| Crystal | Case | Method | Local spin population from Voronoi analysis [electrons] |
|---|---|---|---|
| monoclinic hafnium(IV) oxide | substitutional Rh on the Hf site, charge -2, spin 1/2, about C1 symmetry, nucleus: Hf with 7 O at 1.98 to 2.25 Å, 3.25 Å from the atom with the most spin | PBEsol on HSE06 geometries | 0.002 |